DFT results

optB86b-vdW on r2SCAN geometries gives Ti diffusion via vacancies in nickel monosilicide (space group Pnma) (substitutional on the Ni site, paired with a Ni vacancy, b < a < c setting) (remark: not checked against measurements; an upper bound; activation energies built on it missed their lab check) a diffusion barrier along [010] of 2.08 eV, an upper bound on the 3D migration barrier of 2.53 eV and an E$_{saddle}$,max (solute hops) − E$_{min}$ (solute–vacancy pair) of 0.87 eV.
ωB97M-V/SMD//B3LYP-D4 gives TS3 for Si–N cleavage in Si(NH$_{2}$)$_{3}$-N(SiH$_{3}$)$_{2}$ (Si3N4 cluster model) by H$_{2}$F$_{3}$⁻ in water (3 further explicit waters, etchant at 1 mol/L, associative path; at this point: Si-N breaks) a Wiberg bond index of the Si–N bond to the leaving group of 0.21, an IAO charge on the central Si atom of 1.81 e and an intrinsic atomic orbital (IAO) charge of the departing nitrogen of -1.16 e.
HSE06 gives the $\mathrm{V_{O}}$–$\mathrm{V_{O}}$ complex in HZO (space group Pc) (polar orthorhombic phase, Hf and Zr in alternate (001) planes, charge -1, spin 1/2, on the O site with 2 Hf and 2 Zr at a mean 2.19 Å and the O site with 2 Hf and 2 Zr at a mean 2.19 Å, about C1 symmetry, nucleus: Hf with 5 O at 2.03 to 2.21 Å, 3.31 Å from the atom with the most spin) (remark: hardly checked against measurements for such a metal; this charge is never the stable one; the isotropic part lacks core polarization) a ¹⁷⁷Hf A-tensor eigenvalue of smallest magnitude of 65.3 MHz, a ¹⁷⁷Hf HFC principal value A$_{ii}$ (second largest in magnitude) of 67.1 MHz and a ¹⁷⁷Hf HFC principal value A$_{ii}$ (greatest in magnitude) of 81.3 MHz.
r²SCAN gives the point defect $\mathrm{Fe_{Au}}$ in gold (space group Fm-3m) (remark: a doubtful electronic state; the same calculation in PBEsol missed its lab check) a relaxation volume of -3.5 Å3, a strain derivative of the formation energy under tensile biaxial strain in the (111) plane of 18 meV/% and a strain derivative of the defect formation energy under uniaxial tension along [100] of 2 meV/%.
r2SCAN+rVV10 on r2SCAN geometries predicts that an excess Tl atom in non-crystalline SiO$_{2}$ (q = +3, midgap Fermi level, mean over the most stable site in each supercell) (remark: not checked against measurements; a learned potential made the glass) has a dissolution energy relative to bulk Tl of 8.70 eV and a solution energy referenced to the isolated Tl atom of 6.35 eV.
RPBE//r2SCAN+rVV10 gives the etch step (*Si)SiHCl2 + H2O(g) → *SiH + SiHCl2(OH)(g) (H2O breaking the last Si-Si back bond) on hydrogen-terminated silicon (111) with one Si-H bond per top-layer atom (simulation cell of 1.15 nm²) (remark: r2SCAN+rVV10 missed its lab check on barriers) an energy barrier from the adsorbed reactants to the transition state of 1.45 eV, an E(TS) − E(separated reactants) of 1.50 eV, a reverse barrier from the adsorbed products of 2.32 eV and a largest forward energy span between any two states of the reaction profile, including desorption of 1.50 eV.
r2SCAN+rVV10 gives Pbcn-phase HfO$_{2}$ with In and Nb substituting 6.25% and 6.25% of the cations, respectively (zero stress, one Hf$_{28}$In$_{2}$Nb$_{2}$O$_{64}$ special quasirandom structure (SQS)) an ECN of O of 2.9 and an average bond length of O of 2.075 Å.
CCSD(T)//ωB97X-D3(BJ) gives gaseous ZnFI (name: fluoroiodozinc) (remark: not checked against measurements; probably a little low, as the bonds to iodine come out too short) a vertical EA of 0.36 eV and a VDE of the anion of 2.21 eV.
transition-state theory on rev-vdW-DF2//r2SCAN+rVV10 gives the reaction OH* + BuPO3H2 → O2P(OH)Bu* + H2O (BuPO3H2 = butylphosphonic acid) on a-SiO$_{2}$ (4.1 OH/nm²) (at a gas pressure of 10 Pa, in a 1.45 nm² simulation cell) (remark: this method missed its lab check on sticking probabilities; one patch of a glass that a learned potential made; the slab has a lower form) a log10 of the net turnover frequency in s⁻¹ at 150 °C, neglecting competing reactions of 0.1, a log10 of the net turnover frequency in s⁻¹ at 250 °C, neglecting competing reactions of -0.1, a log10 of the net turnover frequency in s⁻¹ at 350 °C, neglecting competing reactions of -0.8 and a log10 of the net turnover frequency in s⁻¹ at 450 °C, neglecting competing reactions of -1.3.
ωB97M-V//r2SCAN+rVV10 gives the etch step *ZrF5 + *O + HF(g) + H2O(g) → *ZrF5-F + *O-H + H2O(g) (HF splitting its H-F bond over ZrF5 and O, with H2O as the proton's relay) on fluorinated m-ZrO$_{2}$(-111) with 18.0 F/nm² (surface area of 1.33 nm² per cell) (remark: not checked against measurements; other bonds change too; the product isn't quite the equation's; the surface is metastable, as it has a lower form) an E$_{rxn}$, isolated reactants to isolated products of 0.06 eV.
rev-vdW-DF2//r2SCAN+rVV10 gives (benzene)(1,3-cyclohexadiene)ruthenium adsorbed on a full inhibitor layer of (dimethylamino)trimethylsilane (bound by SiMe3(NMe2) → SiC5H14N* + ½ H2; 1.9 per nm²) on bare Ru(0001) slab (A = 1.57 nm² per cell) (remark: not checked against measurements) an energy of molecular adsorption, with negative values meaning bound of -0.54 eV.
HSE06 predicts that O on C's site in 3C-SiC (space group F-43m) (3C polytype, charge +1, spin 1/2, about Td symmetry, nucleus: C with 4 Si at 1.88 to 1.89 Å, 3.59 Å from the atom with the most spin, mean of 6 alike) (remark: the cell is far too small for this state) has a ¹³C isotropic hyperfine parameter a$_{iso}$ of 17.5 MHz, a b(¹³C) (where A∥ = a + 2b) of -0.03 MHz, a site spin magnetisation (Voronoi-cell integration) of 0.003 electrons and a PAW-sphere s spin population of the atom of 0.002 electrons.
rev-vdW-DF2 gives CH$_{2}$C(CH$_{2}$)NH surface species on a NiSi$_{2}$(111) slab with silicon termination a Bader net charge Q$_{ads}$ of -1.34 e, an adsorption-induced work function shift Δφ for a surface area of 1.15 nm² per adsorbate of -0.60 eV and a highest harmonic vibrational frequency of the adsorbate of 3335 1/cm.
LAK on r2SCAN geometries predicts that an O atom (bonded to 2 In and 2 Zn at 1.94 to 2.17 Å) in amorphous InGaZnO4 (defect-free, quenched sample 1) (remark: such values missed their lab check; a learned potential made the glass) has a ¹⁷O quadrupole coupling C_Q (eQV_zz/h) of 1.62 MHz.
scalar-relativistic r2SCAN gives a two-atom system of uncharged He and Xe in free space (putative electronic ground state) an energy of the highest occupied orbital at an internuclear distance of 0.1 Å of -2.87 eV, an energy of the highest occupied orbital at an internuclear distance of 0.125 Å of -2.01 eV, an energy of the highest occupied orbital at an internuclear distance of 0.15 Å of -2.17 eV, an energy of the highest occupied orbital at an internuclear distance of 0.2 Å of -2.14 eV, an energy of the highest occupied orbital at an internuclear distance of 0.25 Å of -2.72 eV and an energy of the highest occupied orbital at an internuclear distance of 0.3 Å of -2.69 eV.
r²SCAN gives an isolated [111] wire in vacuum, 0.85 nm in diameter, of nickel monoaluminide (space group Pm-3m) (wire stoichiometry Al$_{12}$Ni$_{12}$, 24 atoms in the 1D unit cell) an average relaxation-induced bond strain with respect to the ideal as-cut geometry of -1.6 % and a maximum internuclear distance across the wire of 6.9 Å.